## gaseous Zr(OH)3, name: trihydroxozirconium
ωB97X-D3(BJ) results
central atom–ligand distance d(Zr–O): 1.936 Å
angle subtended at Zr by two O atoms: 120 deg

## second intermediate in the aqueous cleavage of the Zr-O bond of Zr(OH)3-OSi(OH)3 (a cluster model of a silicate of Zr) by H2O2 (keeping its O-O bond), 3 further explicit waters, etchant at 1 mol/L, a path on which the metal first binds the new group; at this point: with the bond whole and a new group other than water on the metal
B3LYP-D4/C-PCM results
Zr-O bond distance (bond to the leaving group): 2.122 Å

## third intermediate in the aqueous cleavage of the Zr-O bond of Zr(OH)3-OSi(OH)3 (a cluster model of a silicate of Zr) by HF2⁻, 3 further explicit waters, etchant at 1 mol/L, a path on which the metal first binds the new group; at this point: with the bond whole and a new group other than water on the metal
B3LYP-D4/C-PCM results
Zr-O bond distance (bond to the leaving group): 2.336 Å

## intermediate 2 of the aqueous ZrF3-OZr(OH)3 + H3PO4 reaction (Zr-O bond breaking, cluster model of ZrO2), 3 further explicit waters, etchant at 1 mol/L, a path on which the metal first binds the new group; at this point: with the bond whole and a new group other than water on the metal
B3LYP-D4/C-PCM results
Zr-O bond distance (bond to the leaving group): 2.244 Å